Simulation summary

film of ZnSe (110) on YNiBi (110) / r2SCAN+rVV10 / work of separation 0.94 J/m² / shortest distance across 2.31 Å / interface dipole 1.17 eV
Sc2S3 (001) grown on Gd2O3 (110) / r2SCAN+rVV10 with HSE06 band edges (remark: 4f levels left out) / valence offset (film less substrate) 1.50 eV / conduction offset (film less substrate) -1.96 eV
VIr3 (100)/CaO2 (001) interface / r2SCAN+rVV10 with HSE06 band edges (remark: this method failed a lab check: a barrier's change between two metals on one substrate) / electron barrier 3.81 eV / hole barrier 1.30 eV
Al-terminated V2AlC (0001) with a Sr (001) overlayer / r2SCAN+rVV10 / work of separation 1.37 J/m² / work of adhesion (at most twice the metal's surface energy) 0.84 J/m² / contact angle 0 degrees / spacing 2.79 Å
P63/mmc Mg(0001) on P6/mmm YSi2(10-11) / r2SCAN+rVV10 / work of separation 1.33 J/m² / shortest distance across 2.68 Å / contact potential -0.31 eV
VSn2/4H-SiC (0001) / r2SCAN / interface energy 1.43 J/m²
polar orthorhombic hafnia-type ZrO2 (110) with a Pb (111) overlayer / r2SCAN+rVV10 with HSE06 band edges / electron barrier 2.04 eV
film of Rb2O (111) on BaCu2O2 (001) / r2SCAN+rVV10 / work of separation 1.01 J/m² / shortest distance across 1.78 Å / interface dipole -1.43 eV
PbZr0.25Sn0.75O3/BaZrO3 on BaSn0.75Ti0.25O3(001) / a dielectric-dependent hybrid + SOC / hole barrier from the first layer into the second 0.803 eV / computed first layer's gap 3.689 eV / computed second layer's gap 5.294 eV
a-HfO2 with a crystalline Nb3Zr overlayer, with 7 interfacial O atoms per nm² / r2SCAN (remark: a learned potential made the glass) / work function of the parted electrode 3.493 eV / unrelaxed work of separation 1.917 J/m²
Li2CO3 (001) with a Pt (001) overlayer / r2SCAN+rVV10 (remark: this method failed a lab check: a work of adhesion's change between two substrates) / work of separation 0.53 J/m² / work of adhesion (at most twice the metal's surface energy) 0.53 J/m² / contact angle 142 degrees
S_Si at the NiSi(001)/Si(001) interface, 1.12·10¹⁴ at./cm² / r2SCAN (remark: a nearly equal site gives another shift; an idealized interface; this method failed its lab check) / shift of the electron barrier (doped less clean) -0.27 eV
ErSi on α-Ga2O3(0001) / r2SCAN with HSE06 band edges (remark: this method failed its lab check; 4f levels left out) / electron barrier 0.05 eV / hole barrier 4.58 eV
film of c-BN (110) on GaSb (110) / r2SCAN+rVV10 / work of separation 0.30 J/m² / shortest distance across 3.12 Å / interface dipole 0.41 eV
junction between In0.6875Al0.3125As0.9375P0.0625 and InP on a (001) InP substrate / HSE06 + SOC / electron barrier from the first layer into the second 0.011 eV / hole barrier from the first layer into the second 0.308 eV / computed first layer's gap 1.065 eV / computed second layer's gap 1.384 eV
NiSb/CdSe (000-1) / r2SCAN with HSE06 band edges (remark: this method failed a lab check: a barrier's change between two contacts on one III–V crystal; this method failed a lab check: a barrier's change between two nitrides or other such compounds on Si or Ge) / electron barrier 0.39 eV / hole barrier 1.03 eV
film of MgTi2O5 (001) on ZnSnSb2 (110) / r2SCAN+rVV10 / work of separation 0.43 J/m² / shortest distance across 2.01 Å / interface dipole -2.07 eV
Lu3Ti on amorphous ZrO2 / r2SCAN with HSE06 band edges (remark: a learned potential made the glass; doubtful) / hole barrier 4.315 eV
Pnma NaMgF3(010) on I-42d ZnSiAs2(100) / r2SCAN+rVV10 / work of separation 0.25 J/m² / shortest distance across 2.80 Å / interface dipole 0.56 eV
Ru(0001) on Sc-ended ScB2(0001) (aluminium diboride structure) / r2SCAN+rVV10 / work of separation 4.68 J/m² / work of adhesion (at most twice the metal's surface energy) 4.68 J/m² / contact angle 64 degrees / spacing 2.30 Å
Au (100)–single-layer ZrSe3 interface / r2SCAN+rVV10 with HSE06 band edges (remark: the sheet didn't stay whole; this method failed a lab check: a barrier's change between two contacts, against spectra) / electron barrier 0.509 eV / hole barrier 0.714 eV
Cu3Sn (001)/Ag2BaS2 (10-11) interface / r2SCAN+rVV10 with HSE06 band edges (remark: this method failed a lab check: a barrier's change between two metals on one substrate) / electron barrier 0.80 eV / hole barrier 1.19 eV
Sc5Si3 on AlGaAs2(001) / r2SCAN / interface energy -0.46 J/m²
SrO (110) with a Ni (111) overlayer / r2SCAN+rVV10 (remark: this method failed a lab check: a work of adhesion's change between two substrates) / work of separation 1.52 J/m² / work of adhesion (at most twice the metal's surface energy) 1.52 J/m² / contact angle 113 degrees